Simulation summary

At the harmonic transition-state theory on r²SCAN+rVV10//rev-vdW-DF2 level, the reaction SiClCH3* → CH3* + SiCl* on Ni/Si-terminated NiSi(111) (remark: the same calculation in rev-vdW-DF2 missed its lab check on barriers) shows a log10(k_1/s⁻¹), forward step, T = 200 °C of 2.4, a log10(k_1/s⁻¹), forward step, T = 300 °C of 4.1, a log10(k_1/s⁻¹), forward step, T = 400 °C of 5.3 and a log10 of the reverse rate coefficient in s⁻¹ per surface site at 300 °C, for unit coverages of the reacting species of -4.5.

At the harmonic transition-state theory on optB88-vdW//rev-vdW-DF2 level, the TaF₅ + SiH₃ → TaF₄ + SiH₃F reaction with all species adsorbed on Si-terminated TaSi₂(101̄2) (remark: the same calculation in rev-vdW-DF2 missed its lab check on barriers; the saddle is only one stage's, and another may be higher; DFT didn't follow the whole path) shows a log10 k_fwd (s⁻¹ per site, unit coverages) at 200 °C of 3.5, a log10 k_fwd (s⁻¹ per site, unit coverages) at 300 °C of 4.9, a log10 k_fwd (s⁻¹ per site, unit coverages) at 400 °C of 5.9 and a log10 of the reverse rate coefficient in s⁻¹ per surface site at 300 °C, for unit coverages of the reacting species of 4.2.

According to harmonic transition-state theory on rev-vdW-DF2, the surface reaction CH₃CH₂CH₂_ads → CH₃CH₂CH_ads + H_ads on single-crystal Ru(0001) (remark: this method missed its lab check on barriers) has a log10(k_1/s⁻¹), forward step, T = 200 °C of 11.6, a log10(k_1/s⁻¹), forward step, T = 300 °C of 11.9, a log10(k_1/s⁻¹), forward step, T = 400 °C of 12.1 and a log10 of the reverse rate coefficient in s⁻¹ per surface site at 300 °C, for unit coverages of the reacting species of 6.6.

At the harmonic transition-state theory on r²SCAN+rVV10//rev-vdW-DF2 level, the reaction Al(CH₃CH(CH₂)CH₃)Cl₂* → AlCl₂* + CH₃CH(CH₂)CH₃* on Al/Rh-terminated RhAl(110) (remark: the same calculation in rev-vdW-DF2 missed its lab check on barriers; an earlier saddle may be higher) shows a log10(k_1/s⁻¹), forward step, T = 200 °C of 9.4, a log10(k_1/s⁻¹), forward step, T = 300 °C of 9.9, a log10(k_1/s⁻¹), forward step, T = 400 °C of 10.3, a log10 of the reverse rate coefficient in s⁻¹ per surface site at 300 °C, for unit coverages of the reacting species of 10.4 and a common logarithm of the reaction probability per molecule striking the surface from the gas at 300 °C of 0.0.

At the harmonic transition-state theory on r²SCAN+rVV10//rev-vdW-DF2 level, cleavage of chlorine from surface-bound SiCl₂F, with SiClF and Cl both staying adsorbed, on Mo₃Si(110) terminated by silicon (remark: the same calculation in rev-vdW-DF2 missed its lab check on barriers) shows a log10(k_1/s⁻¹), forward step, T = 200 °C of 8.3, a log10(k_1/s⁻¹), forward step, T = 300 °C of 9.2, a log10(k_1/s⁻¹), forward step, T = 400 °C of 9.8 and a log10 of the reverse rate coefficient in s⁻¹ per surface site at 300 °C, for unit coverages of the reacting species of 10.8.

According to harmonic transition-state theory on r²SCAN+rVV10//rev-vdW-DF2, the reaction Ni(tmeda)Cl2* + Si* → Ni(tmeda)Cl* + SiCl* on Ni-terminated δ-Ni2Si(100) (axes b < a < c) (tmeda: tetramethylethylenediamine) (remark: the same calculation in rev-vdW-DF2 missed its lab check on barriers; the surface itself rearranges) has a log10 k_fwd (s⁻¹ per site, unit coverages) at 200 °C of 7.3, a log10 k_fwd (s⁻¹ per site, unit coverages) at 300 °C of 8.4, a log10 k_fwd (s⁻¹ per site, unit coverages) at 400 °C of 9.1 and a log10 of the reverse rate coefficient in s⁻¹ per surface site at 300 °C, for unit coverages of the reacting species of -3.1.

At the harmonic transition-state theory on r²SCAN+rVV10//rev-vdW-DF2 level, the dissociation of adsorbed CH₃C(N)NCH(CH₂)CH₂ into adsorbed CH₃C(N)NCH(CH)CH₂ and H on the Al/Co-terminated CoAl(110) surface (remark: the same calculation in rev-vdW-DF2 missed its lab check on barriers; the slab's lower magnetic state isn't used) shows a log10(k_1/s⁻¹), forward step, T = 200 °C of 8.9, a log10(k_1/s⁻¹), forward step, T = 300 °C of 9.7, a log10(k_1/s⁻¹), forward step, T = 400 °C of 10.3 and a log10 of the reverse rate coefficient in s⁻¹ per surface site at 300 °C, for unit coverages of the reacting species of 7.2.

According to harmonic transition-state theory on optB88-vdW//rev-vdW-DF2, the dissociation of adsorbed HfCl₂ into adsorbed HfCl and Cl on the Hf/N-terminated HfN(100) surface (remark: the same calculation in rev-vdW-DF2 missed its lab check on barriers) has a log10(k_1/s⁻¹), forward step, T = 200 °C of -0.3, a log10(k_1/s⁻¹), forward step, T = 300 °C of 2.0 and a log10(k_1/s⁻¹), forward step, T = 400 °C of 3.6.

At the harmonic transition-state theory on optB88-vdW//rev-vdW-DF2 level, the decomposition of adsorbed CH₃C(CH)CH₃ to adsorbed CH₃C(CH)CH₂ and adsorbed H on the silicon-terminated (101̄1) face of hexagonal MoSi₂ (remark: the same calculation in rev-vdW-DF2 missed its lab check on barriers; the barrier may be too low, as DFT didn't follow the whole path) shows a log10(k_1/s⁻¹), forward step, T = 200 °C of 3.1, a log10(k_1/s⁻¹), forward step, T = 300 °C of 4.8, a log10(k_1/s⁻¹), forward step, T = 400 °C of 6.1 and a log10 of the reverse rate coefficient in s⁻¹ per surface site at 300 °C, for unit coverages of the reacting species of 1.6.

At the harmonic transition-state theory on optB88-vdW//rev-vdW-DF2 level, O loss from CH₃NC(CH₃)(O)NCH₃* to give Me-amd* + O* on the Cu(111) facet (Me-amd: N,N'-dimethylacetamidinate) (remark: the same calculation in rev-vdW-DF2 missed its lab check on barriers) shows a log10(k_1/s⁻¹), forward step, T = 200 °C of 11.4, a log10(k_1/s⁻¹), forward step, T = 300 °C of 11.7, a log10(k_1/s⁻¹), forward step, T = 400 °C of 11.9 and a log10 of the reverse rate coefficient in s⁻¹ per surface site at 300 °C, for unit coverages of the reacting species of -0.6.

At the harmonic transition-state theory on RPBE//rev-vdW-DF2 level, the surface reaction CCHCH(O)CH₂CC_ads → CCCH₂CH(O)CC_ads + H_ads on single-crystal W(110) shows a log10(k_1/s⁻¹), forward step, T = 200 °C of 6.0, a log10(k_1/s⁻¹), forward step, T = 300 °C of 7.4, a log10(k_1/s⁻¹), forward step, T = 400 °C of 8.3 and a log10 of the reverse rate coefficient in s⁻¹ per surface site at 300 °C, for unit coverages of the reacting species of 5.1.

At the harmonic transition-state theory on rev-vdW-DF2 level, the surface reaction Rh(CH₂CHCHCH₂)_ads → Rh(CH₂CHCCH₂)_ads + H_ads on single-crystal Rh(211) (remark: this method missed its lab check on barriers) shows a log10(k_1/s⁻¹), forward step, T = 200 °C of 5.4, a log10(k_1/s⁻¹), forward step, T = 300 °C of 6.6, a log10(k_1/s⁻¹), forward step, T = 400 °C of 7.5 and a log10 of the reverse rate coefficient in s⁻¹ per surface site at 300 °C, for unit coverages of the reacting species of 6.8.